Formula & System & Functional & Remark & ⁷⁵As isotropic hyperfine coupling constant a$_{iso}$ [MHz] & Axial component T of the As-75 hyperfine tensor (A∥ = a$_{iso}$ + 2T) [MHz] \\
\hline
zinc-blende gallium arsenide & Ga-Ga pair (Ga$_{\mathrm{As}}$–Ga$_{\mathrm{As}}$), charge 0, spin 1, about Cs symmetry, nucleus: As with 4 Ga at 2.45 to 2.47 Å, 3.98 Å from the atom with the most spin & r²SCAN on HSE06 geometries & the ground state is unsure; the isotropic part lacks core polarization; in a test radical the isotropic part was over 25% off the all-electron value & 16.9 & 9.82 \\